Calculated properties

B2 ZrRu [Pm-3m] by RPBE => density of states within about 0.2 eV of the Fermi energy 0.318 states/eV per atom, average v_F 6.395 10⁵ m/s, direction-averaged ω_p 4.532 eV, ⟨ρλ⟩ (orientational average) 18.12 10⁻¹⁶ Ω m²
Ti-Nb-Co compound TiNbCo6 [P-6m2] by PBEsol => density of states within about 0.2 eV of the Fermi energy 1.124 states/eV per atom, G_H 123.1 GPa, Hill Young's modulus E_H 317.4 GPa, C11 413.9 GPa, C12 180.9 GPa, C13 145.9 GPa
W3Mo2 [R-3m] by r2SCAN => density of states within about 0.2 eV of the Fermi energy 0.434 states/eV per atom, direction-averaged ω_p 7.720 eV, in-plane Drude plasma frequency 7.703 eV, bare c-axis plasma frequency ω_p,c 7.753 eV, ⟨ρλ⟩ (orientational average) 7.813 10⁻¹⁶ Ω m², basal-plane ρλ 7.833 10⁻¹⁶ Ω m²
LiGaGe [P63mc] by PBE (remark: doubtful) => density of states within about 0.2 eV of the Fermi energy 0.063 states/eV per atom
C15 SrIr2 by vdW-DF2 => density of states within about 0.2 eV of the Fermi energy 1.160 states/eV per atom
potassium tin phosphide KSnP [P63/mmc], on the lattice of KZnP by PBEsol+D3 => density of states within about 0.2 eV of the Fermi energy 0.565 states/eV per atom
Ti2NbTaN4 [Cmmm], on the lattice of Ti2NbVN4 by r2SCAN+D3(BJ)-ATM+SOC => density of states within about 0.2 eV of the Fermi energy 0.386 states/eV per atom
Ta-W-Ti compound TaWTi2 [F-43m], on the lattice of TaWMo2 by r2SCAN => density of states within about 0.2 eV of the Fermi energy 1.028 states/eV per atom, average v_F 4.547 10⁵ m/s, spin polarization ratio near the Fermi energy 18.31 %, highest spin moment of any atom 0.942 μ_B